monoclinic RbMnNpS4 in P21/m
functional: r²SCAN+rVV10
mean Bader basin volume (Rb): 27.5 Å³
mean Bader basin volume (Mn): 11.1 Å³
mean Bader basin volume (Np): 19.4 Å³
mean Bader basin volume (S): 28.7 Å³

CdP3 in Pmmn
functional: r2SCAN
plasma frequency: 4.14 eV
rms Fermi velocity: 12.5 ×10⁵ m/s
resistivity times mean free path: 37.5 ×10⁻¹⁶ Ω m²
lowest plasma frequency: 0.33 eV
highest plasma frequency: 7.14 eV
resistivity times mean free path along best axis: 12.7 ×10⁻¹⁶ Ω m²

cubic ZrNiPtIn in F-43m
functional: r2SCAN
electrons per atom (filled shells, Zr 4d): 3.0
band centre from the Fermi level (filled shells, Zr 4d): -3.00 eV
electrons per atom (filled shells, Ni 3d): 8.9
band centre from the Fermi level (filled shells, Ni 3d): -1.66 eV
electrons per atom (filled shells, Pt 5d): 8.9
band centre from the Fermi level (filled shells, Pt 5d): -4.01 eV

monoclinic Mg4Mn5Te3O18 in C2/c
functional: r²SCAN+U
electrons per atom (filled shells, O 2p): 5.2
band centre from the valence band top (filled shells, O 2p): -3.85 eV

monoclinic C4H12CuN2O4 in P21/c
functional: r²SCAN+rVV10
formation energy: -0.58 eV per atom

Hf2As2TeS in Imm2
functional: r2SCAN
states at Fermi level with spin-orbit coupling: 0.08 per eV per atom

tetragonal Mg2Pd3Ag in P4/mmm
functional: r2SCAN
mean Bader charge (Mg): 1.58 e
mean Bader charge (Pd): -1.07 e
mean Bader charge (Ag): 0.05 e

monoclinic Ca3Al2Si4 in C2/m
functional: r2SCAN
mean Bader basin volume (Ca): 14.4 Å³
mean Bader basin volume (Al): 9.0 Å³
mean Bader basin volume (Si): 32.7 Å³

tetragonal V2Co3Zn in P4/mmm
functional: r2SCAN
largest spin moment within a sphere: 1.56 μB

cubic CrAsSe in P213
functional: r2SCAN
magnetic moment: 1.00 μB per atom

TiNbPdCu in P4mm
functional: r2SCAN
states at the Fermi level per eV per atom of its element (Ti 3d): 0.60
states at the Fermi level per eV per atom of its element (Nb 4d): 1.00
states at the Fermi level per eV per atom of its element (Pd 4d): 0.17
states at the Fermi level per eV per atom of its element (Cu 3d): 0.11

orthorhombic MgFeP in Pnma
functional: r2SCAN
states at the Fermi level per eV per atom of its element (Fe 3d): 0.69
states at the Fermi level per eV per atom of its element (P 3p): 0.16

orthorhombic Pt6Zn5Al in Immm
functional: r2SCAN
interband ε2 (0.5 eV): 27
interband ε2 (0.75 eV): 13
interband ε2 (1 eV): 13
interband ε2 (1.25 eV): 16
interband ε2 (1.5 eV): 14
interband ε2 (2 eV): 12

tetragonal LiBiO2 in P4/nmm
functional: r²SCAN+rVV10
electron mass (in the ab plane): 0.16 m_e
electron mass (along c): 1.7 m_e

rhombohedral Rb3TlCe3S8 in R-3m
functional: r²SCAN+rVV10
volume: 30.0 Å³ per atom

cubic TiV2W in F-43m
functional: r2SCAN
electrons per atom (filled shells, Ti 3d): 3.0
band centre from the Fermi level (filled shells, Ti 3d): -1.55 eV
electrons per atom (filled shells, V 3d): 3.9
band centre from the Fermi level (filled shells, V 3d): -1.44 eV
electrons per atom (filled shells, W 5d): 5.2
band centre from the Fermi level (filled shells, W 5d): -1.84 eV

triclinic C20H24F6N6O2Si in P-1
functional: r²SCAN+rVV10
energy above hull: 182 meV/atom
cohesive energy: 4.88 eV/atom
density: 1.69 g/cm³

orthorhombic Ba3MgGa in Cmcm
functional: r²SCAN+rVV10
quadrupole coupling size (Ga): 2.23 MHz
highest NQR line (Ga): 1.15 MHz

tetragonal Sr5Ge2Si in I4/mcm
functional: r2SCAN
remark: metallic, and in good metals electrons carry most of the heat
bulk over shear modulus: 1.44
longitudinal sound speed: 4.04 km/s
transverse sound speed: 2.43 km/s
mean sound speed: 2.69 km/s
Debye temperature: 250 K
minimum lattice thermal conductivity: 0.48 W/(m K)

monoclinic MnCo3P4 in Pm
functional: r²SCAN + SOC
magnetic anisotropy constant: 0.028 MJ/m³
magnetic anisotropy energy: 0.016 meV per magnetic atom
spin magnetisation: 0.07 T

rhombohedral GdLuAs2 in R-3m
functional: r2SCAN
magnetic moment: 1.75 μB per atom

MgAg3Sn in Cmcm
functional: r2SCAN
wavelength (dip in reflectance): 490 nm
reflectance (dip in reflectance): 63 %

orthorhombic Mg2NiCuGa4 in Amm2
functional: r2SCAN
wavelength (dip in reflectance): 600 nm
reflectance (dip in reflectance): 57 %

monoclinic NaAsP2O8 in C2/m
functional: r2SCAN
formation energy: -2.00 eV per atom